Calculated properties

| Crystal | Space group | Case | Method | Result |
|---|---|---|---|---|
| IrCu2Al9 | P4/mmm | neutral Al-on-Cu antisite, 48-atom cell, from the pure elements | r2SCAN meta-GGA | E_f 0.19 eV |
| TaMn4Al3 | P4/mmm | (110) face, 4.2 Å film | r2SCAN meta-GGA | highest spin moment of any atom 3.857 μ_B |